Computed values

Task: estimate the r2SCAN meta-GGA result for Cu on Zn's site next to interstitial H in wurtzite ZnO [P63mc].
Answer: transition level above valence band (+1/0) 0.75 eV

Task: estimate the HSE06 hybrid DFT result for a missing carbon atom (VC) in C₁₂H₁₂Br₂CdN₂O₂ [P-1, no. 2] (Wyckoff position 2i (0.41, 0.83, 0.52)).
Answer: transition level above valence band (+1/0) 0.05 eV and transition level below conduction band (+1/0) 3.43 eV

Task: estimate the r²SCAN with HSE06 band edges result for a missing oxygen atom (VO) in tetragonal yttrium oxyfluoride [P4/nmm, no. 129] (remark: further charges may be stable).
Answer: transition level above valence band (+2/+1) 4.11 eV, transition level below conduction band (+2/+1) 2.53 eV, transition level above valence band (+1/0) 4.60 eV, transition level below conduction band (+1/0) 2.03 eV, transition level above valence band (0/-1) 5.95 eV and transition level below conduction band (0/-1) 0.69 eV

Task: estimate the HSE06 hybrid DFT result for Mg on Sm's site in Li3SmSb2 [P-3m1] (remark: 4f levels left out).
Answer: transition level above valence band (0/-1) 0.00 eV and transition level below conduction band (0/-1) 0.07 eV

Task: estimate the HSE06 hybrid DFT result for cobalt incorporated on the zinc sublattice (CoZn) in CaZn₂As₂ [P-3m1, no. 164].
Answer: transition level above valence band (0/-1) 0.64 eV and transition level below conduction band (0/-1) 0.64 eV

Q: What does HSE06 hybrid DFT give for aluminum incorporated on the tin sublattice (AlSn) in TiSnO₄ [I4₁md, no. 109]?
A: The transition level above valence band (+1/0) is 0.45 eV, the transition level below conduction band (+1/0) is 2.98 eV, the transition level above valence band (0/-1) is 0.57 eV and the transition level below conduction band (0/-1) is 2.87 eV.

Q: What does r2SCAN meta-GGA give for lanthanum incorporated on the zirconium sublattice adjacent to tantalum incorporated on the hafnium sublattice (LaZr–TaHf) in ordered Hf₀.₅Zr₀.₅O₂ [Pc, no. 7] (chemically ordered alloy)?
A: The transition level above valence band (+1/0) is -0.01 eV and the transition level above valence band (0/-1) is 4.06 eV.

Q: What does HSE06 hybrid DFT give for chlorine incorporated on the oxygen sublattice (ClO) in tilasite (CaMg(AsO₄)F) (8f site at (0.18, 0.44, 0.92))?
A: The transition level above valence band (+1/-1) is 4.14 eV and the transition level below conduction band (+1/-1) is 2.18 eV.